Simulation summary

When pseudomorphic Mg on clean TiN(100) is calculated with rev-vdW-DF2 (remark: the same calculation in r2SCAN+rVV10 missed its lab check on wetting), the formation energy per atom of monolayer 1 relative to the unstrained bulk metal (negative = wetting) is -0.06 eV, the incremental formation energy per atom of layer 2 vs. unstrained bulk metal is 0.07 eV, the incremental formation energy per atom of layer 3 vs. unstrained bulk metal is 0.07 eV, the Δγ = (E_ML/sub − E_sub − N E_bulk)/A is -0.10 J m-2 and the per-atom atomization energy of the first adsorbed monolayer, to free atoms and the bare substrate is 1.43 eV.
We ran RPBE on Ag lattice-matched in-plane to an Mg(0001) substrate (remark: the same calculation in r2SCAN+rVV10 missed its lab check on wetting) and found that its formation energy per atom of monolayer 1 relative to the unstrained bulk metal (negative = wetting) is -0.08 eV, its incremental formation energy per atom of layer 2 vs. unstrained bulk metal is 0.08 eV, its incremental formation energy per atom of layer 3 vs. unstrained bulk metal is 0.06 eV, its Δγ = (E_ML/sub − E_sub − N E_bulk)/A is -0.14 J m-2, its per-atom atomization energy of the first adsorbed monolayer, to free atoms and the bare substrate is 2.09 eV and its energy per film atom to move the first monolayer from on top of the substrate to just below its top layer is -0.14 eV.
We ran RPBE on pseudomorphic V on Pt(110) (remark: the same calculation in r2SCAN+rVV10 missed its lab check on wetting) and found that its formation energy per atom of monolayer 1 relative to the unstrained bulk metal (negative = wetting) is -0.79 eV, its incremental formation energy per atom of layer 2 vs. unstrained bulk metal is 0.58 eV, its incremental formation energy per atom of layer 3 vs. unstrained bulk metal is -0.30 eV, its Δγ = (E_ML/sub − E_sub − N E_bulk)/A is -1.12 J m-2, its per-atom atomization energy of the first adsorbed monolayer, to free atoms and the bare substrate is 5.62 eV and its energy per film atom to move the first monolayer from on top of the substrate to just below its top layer is -0.57 eV.
We ran RPBE on Pt lattice-matched in-plane to an Os(0001) substrate (remark: the same calculation in r2SCAN+rVV10 missed its lab check on wetting) and found that its formation energy per atom of monolayer 1 relative to the unstrained bulk metal (negative = wetting) is -0.66 eV, its incremental formation energy per atom of layer 2 vs. unstrained bulk metal is 0.00 eV, its incremental formation energy per atom of layer 3 vs. unstrained bulk metal is 0.08 eV, its Δγ = (E_ML/sub − E_sub − N E_bulk)/A is -1.61 J m-2, its per-atom atomization energy of the first adsorbed monolayer, to free atoms and the bare substrate is 5.49 eV and its energy per film atom to move the first monolayer from on top of the substrate to just below its top layer is 1.16 eV.
We ran rev-vdW-DF2 on Ni lattice-matched in-plane to an Au(111) substrate (remark: the same calculation in r2SCAN+rVV10 missed its lab check on wetting) and found that its formation energy per atom of monolayer 1 relative to the unstrained bulk metal (negative = wetting) is 1.02 eV, its incremental formation energy per atom of layer 2 vs. unstrained bulk metal is 0.27 eV, its incremental formation energy per atom of layer 3 vs. unstrained bulk metal is 0.48 eV, its Δγ = (E_ML/sub − E_sub − N E_bulk)/A is 2.20 J m-2 and its energy per film atom to move the first monolayer from on top of the substrate to just below its top layer is -0.64 eV.
We ran DFT (PBEsol) on Cu lattice-matched in-plane to an Mo(100) substrate (remark: the same calculation in r2SCAN+rVV10 missed its lab check on wetting) and found that its formation energy per atom of monolayer 1 relative to the unstrained bulk metal (negative = wetting) is -0.29 eV, its incremental formation energy per atom of layer 2 vs. unstrained bulk metal is -0.14 eV, its incremental formation energy per atom of layer 3 vs. unstrained bulk metal is 0.21 eV, its Δγ = (E_ML/sub − E_sub − N E_bulk)/A is -0.47 J m-2, its per-atom atomization energy of the first adsorbed monolayer, to free atoms and the bare substrate is 4.36 eV and its energy per film atom to move the first monolayer from on top of the substrate to just below its top layer is 1.24 eV.
When Pt lattice-matched in-plane to an Ag(111) substrate is calculated with DFT (PBEsol) (remark: the same calculation in r2SCAN+rVV10 missed its lab check on wetting), the formation energy per atom of monolayer 1 relative to the unstrained bulk metal (negative = wetting) is 0.28 eV, the incremental formation energy per atom of layer 2 vs. unstrained bulk metal is 0.31 eV, the incremental formation energy per atom of layer 3 vs. unstrained bulk metal is 0.01 eV, the Δγ = (E_ML/sub − E_sub − N E_bulk)/A is 0.62 J m-2 and the energy per film atom to move the first monolayer from on top of the substrate to just below its top layer is -0.28 eV.
We ran DFT (PBEsol) on a coherent epitaxial Nb layer on a one-monolayer-thick WS2 sheet (remark: the same calculation in r2SCAN+rVV10 missed its lab check on wetting) and found that its formation energy per atom of monolayer 1 relative to the unstrained bulk metal (negative = wetting) is 1.80 eV, its incremental formation energy per atom of layer 2 vs. unstrained bulk metal is -0.02 eV, its incremental formation energy per atom of layer 3 vs. unstrained bulk metal is 0.00 eV and its Δγ = (E_ML/sub − E_sub − N E_bulk)/A is 3.36 J m-2.
We ran rev-vdW-DF2 on pseudomorphic Ru/fcc-Co(111) (remark: the same calculation in r2SCAN+rVV10 missed its lab check on wetting) and found that its formation energy per atom of monolayer 1 relative to the unstrained bulk metal (negative = wetting) is 0.65 eV, its incremental formation energy per atom of layer 2 vs. unstrained bulk metal is 0.64 eV, its incremental formation energy per atom of layer 3 vs. unstrained bulk metal is 0.67 eV, its Δγ = (E_ML/sub − E_sub − N E_bulk)/A is 1.96 J m-2, its per-atom atomization energy of the first adsorbed monolayer, to free atoms and the bare substrate is 6.51 eV and its energy per film atom to move the first monolayer from on top of the substrate to just below its top layer is 0.13 eV.
When pseudomorphic Ag on clean TiN(100) is calculated with DFT (PBEsol) (remark: the same calculation in r2SCAN+rVV10 missed its lab check on wetting), the formation energy per atom of monolayer 1 relative to the unstrained bulk metal (negative = wetting) is 0.68 eV, the incremental formation energy per atom of layer 2 vs. unstrained bulk metal is -0.06 eV, the incremental formation energy per atom of layer 3 vs. unstrained bulk metal is -0.08 eV, the Δγ = (E_ML/sub − E_sub − N E_bulk)/A is 1.23 J m-2 and the per-atom atomization energy of the first adsorbed monolayer, to free atoms and the bare substrate is 2.41 eV.
When Re lattice-matched in-plane to an Au(111) substrate is calculated with rev-vdW-DF2 (remark: the same calculation in r2SCAN+rVV10 missed its lab check on wetting), the formation energy per atom of monolayer 1 relative to the unstrained bulk metal (negative = wetting) is 2.08 eV, the incremental formation energy per atom of layer 2 vs. unstrained bulk metal is -0.75 eV, the incremental formation energy per atom of layer 3 vs. unstrained bulk metal is 0.50 eV, the Δγ = (E_ML/sub − E_sub − N E_bulk)/A is 4.51 J m-2, the per-atom atomization energy of the first adsorbed monolayer, to free atoms and the bare substrate is 6.00 eV and the energy per film atom to move the first monolayer from on top of the substrate to just below its top layer is -0.69 eV.
When pseudomorphic Zn on bare TaC(100) is calculated with r²SCAN+rVV10 (remark: this method missed its lab check on wetting), the formation energy per atom of monolayer 1 relative to the unstrained bulk metal (negative = wetting) is 0.48 eV, the incremental formation energy per atom of layer 2 vs. unstrained bulk metal is -0.16 eV, the incremental formation energy per atom of layer 3 vs. unstrained bulk metal is 0.10 eV, the Δγ = (E_ML/sub − E_sub − N E_bulk)/A is 0.78 J m-2 and the per-atom atomization energy of the first adsorbed monolayer, to free atoms and the bare substrate is 1.21 eV.
We ran RPBE on Zn lattice-matched in-plane to an Au(100) substrate (remark: the same calculation in r2SCAN+rVV10 missed its lab check on wetting) and found that its formation energy per atom of monolayer 1 relative to the unstrained bulk metal (negative = wetting) is -0.09 eV, its incremental formation energy per atom of layer 2 vs. unstrained bulk metal is -0.04 eV, its incremental formation energy per atom of layer 3 vs. unstrained bulk metal is 0.02 eV, its Δγ = (E_ML/sub − E_sub − N E_bulk)/A is -0.17 J m-2, its per-atom atomization energy of the first adsorbed monolayer, to free atoms and the bare substrate is 0.83 eV and its energy per film atom to move the first monolayer from on top of the substrate to just below its top layer is -0.49 eV.
We ran r²SCAN+rVV10 on Fe lattice-matched in-plane to an Zn(0001) substrate (remark: this method missed its lab check on wetting) and found that its formation energy per atom of monolayer 1 relative to the unstrained bulk metal (negative = wetting) is 0.99 eV, its incremental formation energy per atom of layer 2 vs. unstrained bulk metal is -0.06 eV, its incremental formation energy per atom of layer 3 vs. unstrained bulk metal is 0.08 eV, its Δγ = (E_ML/sub − E_sub − N E_bulk)/A is 2.71 J m-2, its per-atom atomization energy of the first adsorbed monolayer, to free atoms and the bare substrate is 3.90 eV and its energy per film atom to move the first monolayer from on top of the substrate to just below its top layer is -0.68 eV.
When Ti lattice-matched in-plane to an Pt(100) substrate is calculated with r²SCAN+rVV10 (remark: this method missed its lab check on wetting), the formation energy per atom of monolayer 1 relative to the unstrained bulk metal (negative = wetting) is -1.20 eV, the incremental formation energy per atom of layer 2 vs. unstrained bulk metal is -0.16 eV, the incremental formation energy per atom of layer 3 vs. unstrained bulk metal is 0.03 eV, the Δγ = (E_ML/sub − E_sub − N E_bulk)/A is -2.50 J m-2, the per-atom atomization energy of the first adsorbed monolayer, to free atoms and the bare substrate is 6.08 eV and the energy per film atom to move the first monolayer from on top of the substrate to just below its top layer is -1.75 eV.
We ran rev-vdW-DF2 on Os lattice-matched in-plane to an Fe(110) substrate (remark: the same calculation in r2SCAN+rVV10 missed its lab check on wetting; a layer relaxed to another structure in this method) and found that its formation energy per atom of monolayer 1 relative to the unstrained bulk metal (negative = wetting) is 0.78 eV, its incremental formation energy per atom of layer 2 vs. unstrained bulk metal is 1.33 eV, its incremental formation energy per atom of layer 3 vs. unstrained bulk metal is 1.09 eV, its Δγ = (E_ML/sub − E_sub − N E_bulk)/A is 2.25 J m-2, its per-atom atomization energy of the first adsorbed monolayer, to free atoms and the bare substrate is 7.93 eV and its energy per film atom to move the first monolayer from on top of the substrate to just below its top layer is 0.29 eV.